Crystal; Symmetry; System; Theory; Result
HfO3Se5Ti3; Pmm2; same cell size and shape as HfTa3Se5O3; DFT-PBEsol; "mean distance to the closest neighbouring atom 2.165 Å; avg. 1NN shell distance (Ti site) 1.890 Å"
BaNi4PbSi2; P-6m2; same cell size and shape as CaNi4PbSi2; DFT-PBEsol; "mean distance to the closest neighbouring atom 2.438 Å; average nearest-neighbor distance at the 14-coordinate Ba site 3.225 Å"
Ga2SeTe; R3m; +2.25% strain along the [1-100] axis, no transverse cell relaxation; PBE+D3(BJ); "mean distance to the closest neighbouring atom 2.519 Å; shortest Te nearest-neighbour distance 2.645 Å; maximum first-shell bond length around tellurium 2.655 Å"
I; -; sheet; DFT (LDA); "mean distance to the closest neighbouring atom 3.156 Å; vertical distance between the top and bottom atoms 4.224 Å; unit cell dimension a 4.155 Å; cell parameter along the b axis 4.752 Å; average nearest-neighbor distance at the 3-coordinate I site 3.156 Å"
CNTiW; P3m1; -3% strain along the [0001] axis, no transverse cell relaxation; DFT-PBEsol; "mean distance to the closest neighbouring atom 2.136 Å; shortest C nearest-neighbour distance 2.125 Å; maximum first-shell bond length around carbon 2.158 Å"
Ni2PtRu; R-3m; same cell size and shape as CoPtNi2; DFT-PBEsol; "mean distance to the closest neighbouring atom 2.508 Å; average nearest-neighbor distance at the 12-coordinate Ru site 2.536 Å"
GePb4Se3Te2; Cm; same cell size and shape as Pb4SnSe3Te2; DFT-PBE; "mean distance to the closest neighbouring atom 2.956 Å; average nearest-neighbor distance at the 6-coordinate Ge site 3.034 Å"
Bi2FeO6Ru; R3; (0001) in-plane biaxial strain of +3%, no out-of-plane cell relaxation; DFT-PBEsol; "mean distance to the closest neighbouring atom 2.094 Å; shortest Ru nearest-neighbour distance 2.052 Å; maximum first-shell bond length around ruthenium 2.052 Å"